## orthorhombic KInO<sub>2</sub> (space group Pna2<sub>1</sub>), (011) surface
r2SCAN meta-GGA results
remark: perhaps lowered by a distortion
surface energy: 0.8 J/m²